Formula; Symmetry; Case; Method; Result
OsSbTe; P21/c; -; r2SCAN; "shear elastic modulus 87 GPa; E-modulus 212 GPa"
MgAuIn; P-62m; -; r2SCAN; "density ρ 9.20 g/cm³; formation energy with respect to competing phases -7 meV/atom; E_coh 2.93 eV atom⁻¹; DOS(E_F) 0.30 per eV per atom"
NiCoSe2; P-3m1; -; PBE; "shear elastic modulus 32 GPa; E-modulus 88 GPa"
Li4Cu3Cr6Se12; P1; -; r2SCAN+rVV10; calculated energy band gap 0.00 eV
NbNiSn; P63/mmc; spin polarisation off; r2SCAN; average volume per atom 16.4 Å3/atom
Sr4GeO6; R-3c; -; HSE06; calculated energy band gap 4.53 eV
CuMgGaO4; Imma; -; r2SCAN; ΔE_f -1.83 eV atom⁻¹
RbNbF6; Fm-3m; -; DD-r2SCANH with spin-orbit coupling; offset of the lowest direct gap above the band gap computed with DD-r²SCANH 0.00 eV
Hf2N2Te; P-3m1; -; r2SCAN; "density ρ 10.41 g/cm³; E_coh 6.54 eV atom⁻¹; DOS(E_F) 0.10 per eV per atom"
Na2CdSn; P63/mmc; -; PBE; "density ρ 4.07 g/cm³; formation energy with respect to competing phases -44 meV/atom; E_coh 1.74 eV atom⁻¹; DOS(E_F) 0.079 per eV per atom"
Mg2ZnP2; P3m1; -; LAK; calculated smallest direct gap 2.32 eV
KLi2P; Fm-3m; -; r2SCAN; "density ρ 1.90 g/cm³; formation energy with respect to competing phases 152 meV/atom; E_coh 2.36 eV atom⁻¹"
Eu2ON; P4/mmm; -; r2SCAN; "density ρ 8.64 g/cm³; E_coh 5.14 eV atom⁻¹; DOS(E_F) 1.16 per eV per atom"
NaBeSb; P63/mmc; -; HSE06; calculated smallest direct gap 2.13 eV
ZrPtSn; Pnma; -; r2SCAN; ΔE_f -0.87 eV atom⁻¹
Ag5Fe3In2S10; Pm; -; r2SCAN; calculated energy band gap 0.88 eV